Task: estimate the HISS result for alpha-MoB2 (space group P6/mmm) (+1% uniaxial strain along [1-100], other dimensions held).
Answer: computed band gap E$_g$ 0.00 eV
Experiment gives unstrained MoB2 (hexagonal, P6/mmm) a band gap of 0 eV (metallic, no gap).

Task: estimate the HSE06 result for Ru5Rh (space group C2/m) (-1.2% biaxial strain in the (001) plane).
Answer: computed band gap E$_g$ 0.00 eV